Zr2Co2Ag (space group P4/mbm) was studied in vdW-DF3-opt2, where its DOS near EF (about ±0.2 eV) equals 0.935 states/eV per atom.
Within HSE06 hybrid DFT, LuGaSn2 (space group P4/nmm) is found to have a DOS near EF (about ±0.2 eV) of 0.307 states/eV per atom.
Within HSE06+D3(BJ), Hf₂Sn₂Te₁₀Zr (space group P-3m1) is found to have a theoretical Eg of 0.00 eV.
Sc2AlNbO7 (space group C2/m) (C2/m order with 100% unlike pairs) was studied in r2SCAN meta-GGA, where its lowest photon energy hν with α ≥ 10 μm⁻¹ equals 4.798 eV, its 589 nm reflectivity equals 11.49 %, its 589 nm refractive index equals 2.025, its extinction coefficient κ (λ = 589 nm) equals 0.000, its 193 nm refractive index equals 2.361 and its extinction coefficient κ (λ = 193 nm) equals 0.925.